Computed values

[PBEsol] hexagonal Ru₅Al in P-62m: ab-plane electron-phonon resistivity at 300 K = 53.70 μΩ cm, c-axis electron-phonon resistivity at 300 K = 57.37 μΩ cm, λep = 0.848, mean free path of electrons at 300 K = 1.899 nm